Computed values

r2SCAN+rVV10 gives rhombohedral Al3RhO6 (R-3, no. 148) a mass density of 5.17 g/cm3, an energy relative to competing phases of 50 meV per atom and an energy of cohesion of 6.13 eV/atom.